Computed values

compound	system	functional	remark	result
Si-H bond cleavage in SiH(GeH3)2-H (SiGe cluster model) by aqueous OH⁻	3 added explicit waters, c(etchant) = 1 mol/L, along the associative path	r2SCAN-D4/SMD//B3LYP-D4	this method missed its lab check	Δ‡G at 25 °C (greatest increase from the reactants or any preceding local minimum) 67.6 kJ mol⁻¹; log10(k_Eyring/s⁻¹) per bond at 25 °C with 1 mol/L etchant 1.0
hydroxylated m-ZrO2(-111) at a bridging OH coverage of 4.5 nm⁻²	O atom (in C4H10O3P; bonded to P; accepting an H bond from O) of reacted BuPO3H2 (split into C4H10O3P (on Zr) and H (on O)), coverage = 0.75/nm2	PBEsol ΔSCF on r2SCAN+rVV10 geometries	its lab check passed, but had no case like this; other products may be lower	O 1s binding energy (referenced to the vacuum level of the adsorbate-free surface, calibrated to one measured line) 535.73 eV; EB(O 1s) − EB(substrate O 1s) 0.90 eV
In-O bond-breaking reaction in wet etching of In silicate (cluster model [In(OH)3-OSi(OH)3]⁻) by aqueous H3PO4	pathway with the entering group first bound to the metal, at 1 M etchant with 3 more explicit waters	PBE0-D3(BJ)/SMD//B3LYP-D4	this method missed its lab check; includes the metal's uptake of water; the metal may hold too few waters; forms with a further bridge, which can be much lower, were left out	ΔGRC relative to isolated reactants (T = 25 °C) -56.2 kJ mol⁻¹; Gibbs free energy of the first intermediate (bond intact, new non-water ligand on the metal) relative to the separated reactants at 25 °C -63.9 kJ mol⁻¹; relative free energy of the second transition structure (H transfer) at 25 °C, with the sum of the isolated reactants set to zero -57.0 kJ mol⁻¹; ΔG of the second intermediate vs. separated reactants (bond intact, new ligand other than H2O on the metal, 25 °C) -53.5 kJ mol⁻¹; Gibbs free energy of TS3 (In-O bond cleavage) relative to the separated reactants at 25 °C -33.9 kJ mol⁻¹; free energy of the product complex with respect to the isolated reactants at 25 °C -48.8 kJ mol⁻¹
gaseous WO⁻	quartet, anion of: tungsten monoxide	r2SCAN-D4//ωB97X-D3(BJ)	the doublet is spin-contaminated, so the true gap may differ much	change in electronic energy from quartet to doublet 0.13 eV